Computed values

Compound & Case & Theory & Remark & Segregation energy relative to the equivalent site in bulk RuAl (negative if bound), most stable site [eV] \\
\hline
Co substituting for Ru at the Σ3 (112)[1-10] symmetric tilt grain boundary in CsCl-type RuAl & 1.15 solute atoms per nm² & r²SCAN & not checked against measurements & -0.13 \\